* monoclinic C6H14O9 in No. 15: r2SCAN+rVV10 elastic constant (C44) 10.4 GPa, elastic constant (C55) 12.4 GPa, elastic constant (C66) 15.9 GPa, elastic constant (C15) 11.5 GPa, elastic constant (C25) 1.8 GPa, elastic constant (C35) 8.7 GPa
* cubic IrRhMgSc in No. 216: DFT (r2SCAN) elastic constant (C11) 242 GPa, elastic constant (C12) 111 GPa, elastic constant (C44) 79.2 GPa